compound, symmetry, case, theory, remark, result
cubic double perovskite barium holmium tantalate, -, -, GGA-PBEsol, -, highest spin magnetic moment among all atomic sites 3.837 μ_B
tetragonal BiAu2Mg(110) slab, P4/mmm, t_film = 12.1 Å, HSE, doubtful: it includes the strain energy of another functional's geometry, E_surf 0.56 J m-2
monoclinic Ca5SrSe6, C2/m, "Cl_Se center (site 1 of 2), 1-in-18 replacement", HSE, -, calculated largest eigenvalue gap in the neighborhood of the Fermi level 3.029 eV; calculated occupied-unoccupied gap 0.000 eV
CaMg6Zn6, P6/mmm, "Cd substituting for Mg (15-fold site), 1 in 18", r²SCAN, -, a-axis lattice constant 5.383 Å; c 9.623 Å; average nearest-neighbor distance at the 15-coordinate dopant site 3.176 Å; lattice volume change on a per-atom basis -0.220 %